1. Al3 As6 Ga2 Tl1 in No. 156: r2SCAN hole eff. mass (directional harmonic avg.) 0.169 m_e
2. CsCaSb in P4/nmm: r2SCAN E<sub>f</sub> -1.0 eV per atom
3. rucklidgeite (PbBi<sub>2</sub>Te<sub>4</sub>): PET-OMat-S (machine-learned potential) (remark: doubtful: it includes the strain energy of another functional's geometry) E<sub>f</sub> -0.3 eV per atom [experiment: formation enthalpy = -150 kJ/mol]
4. B1 Ba1 Te3 in No. 1: r2SCAN hole eff. mass (directional harmonic avg.) 1.144 m_e, G<sub>Hill</sub> 7.41 GPa, Hill Young's modulus E<sub>H</sub> 19.59 GPa, isotropic Poisson ratio (VRH) 0.322, aggregate compressional wave velocity V<sub>P</sub> 2.419 km/s